First-principles data

Compound & Space group & Method & Result \\
\hline
Au2In2BiSb & P-4m2 & HSE06 & near-Fermi-level density of states (DOS, window half-width ≈ 0.2 eV) 0.306 states/eV per atom \\
Al1 Lu2 Pt2 & C2/m, #12 & HSE06 & near-Fermi-level density of states (DOS, window half-width ≈ 0.4 eV) 0.487 states/eV per atom \\